Within r²SCAN, a (100)-oriented intermetallic Pd2AuBi surface [Fm-3m] (terminated by a half-occupied layer of Pd over AuBi) is found to have a Pd surface-atom displacement along the outward normal, referenced to the slab center of -0.43 angstrom.